{"formula": "ZrRuIrAl", "sg": "F-43m, No. 216", "xc": "r2SCAN+rVV10", "remark": "doubtful: the gap is so narrow that the bands may be inverted", "mean electron mass [electron masses]": 0.11}
{"formula": "ZnCN2", "sg": "I-4m2, No. 119", "xc": "r2SCAN", "mean electron mass [electron masses]": 0.64}
{"formula": "Zr2CN4", "sg": "P-3m1, No. 164", "xc": "GLLB-SC", "mean electron mass [electron masses]": 0.74}
{"formula": "Al2SSe2", "sg": "I41md, No. 109", "xc": "TASK", "mean electron mass [electron masses]": 0.38}
{"formula": "NaLiK2S2", "sg": "C2, No. 5", "xc": "PBEsol", "mean electron mass [electron masses]": 0.31}
{"formula": "Cs2TeS2", "sg": "Cmc21, No. 36", "xc": "PBEsol", "mean electron mass [electron masses]": 0.55}
{"formula": "Na2KPO4", "sg": "I-42m, No. 121", "xc": "AM05", "mean electron mass [electron masses]": 0.50}
{"formula": "CsZnAs", "sg": "P-6m2, No. 187", "xc": "PBEsol", "mean electron mass [electron masses]": 0.05}
{"formula": "Cu2InBSe4", "sg": "I-4", "xc": "r2SCAN", "mean electron mass [electron masses]": 0.11}
{"formula": "Ga2Ge2O7", "sg": "C2/m, No. 12", "xc": "EV93", "mean electron mass [electron masses]": 0.29}
{"formula": "BeCuAlSe3", "sg": "Cm", "xc": "LDA", "mean electron mass [electron masses]": 0.14}
{"formula": "LiGaSeS", "sg": "I212121, No. 24", "xc": "mBEEF", "mean electron mass [electron masses]": 0.38}
{"formula": "antiperovskite Mg3NBi", "xc": "r2SCAN", "mean electron mass [electron masses]": 0.22}
{"formula": "CaGeF6", "sg": "R-3, No. 148", "xc": "r2SCAN", "mean electron mass [electron masses]": 0.68}
{"formula": "NaRhTe2", "sg": "P-3m1", "xc": "LAK", "mean electron mass [electron masses]": 0.25}
{"formula": "BaCu2SiS4", "sg": "I-42m, No. 121", "xc": "PBEsol", "mean electron mass [electron masses]": 0.26}
{"formula": "B4P2AsSb", "sg": "R3m, No. 160", "xc": "PBEsol", "remark": "doubtful: the gap is so narrow that the bands may be inverted", "mean electron mass [electron masses]": 0.31}
{"formula": "Ca4BiTe2Br", "sg": "I4/mmm", "xc": "r2SCAN", "remark": "doubtful", "mean electron mass [electron masses]": 0.38}
{"formula": "RbCu3TeSe", "sg": "P3m1, No. 156", "xc": "rSCAN", "mean electron mass [electron masses]": 0.38}
{"formula": "Sr2AlNbO6", "sg": "P4/mmm, No. 123", "xc": "r2SCAN", "remark": "doubtful", "mean electron mass [electron masses]": 0.43}
{"formula": "BaZrAs2O8", "sg": "P-3m1, No. 164", "xc": "PBEsol", "mean electron mass [electron masses]": 0.61}
{"formula": "CsK3Au2Bi2", "sg": "Pm, No. 6", "xc": "LDA", "mean electron mass [electron masses]": 0.25}
{"formula": "B3P2N", "sg": "P3m1, No. 156", "xc": "LDA", "mean electron mass [electron masses]": 0.46}
{"formula": "LiBaSF", "sg": "P4/nmm", "xc": "PBEsol", "mean electron mass [electron masses]": 0.70}
{"formula": "RbKTe", "sg": "P4/nmm", "xc": "PBEsol", "mean electron mass [electron masses]": 0.25}
{"formula": "Ga4AlSb4As", "sg": "I-4m2, No. 119", "xc": "MS0", "mean electron mass [electron masses]": 0.03}
{"formula": "Ca4PI5", "sg": "C2/m, No. 12", "xc": "LDA", "remark": "doubtful", "mean electron mass [electron masses]": 0.50}
{"formula": "BaO4Br2", "sg": "Ccce", "xc": "rMGGAC", "mean electron mass [electron masses]": 0.81}
{"formula": "BaSrTe2", "sg": "R3m, No. 160", "xc": "r2SCAN", "mean electron mass [electron masses]": 0.52}
{"formula": "LiCd2AlSe4", "sg": "I-4, No. 82", "xc": "r2SCAN", "mean electron mass [electron masses]": 0.19}
{"formula": "Cu2HgTiSe4", "sg": "I-42m, No. 121", "xc": "r2SCAN", "remark": "doubtful", "mean electron mass [electron masses]": 0.66}
{"formula": "B2S3", "sg": "Cmc21, No. 36", "xc": "PBEsol", "mean electron mass [electron masses]": 0.50}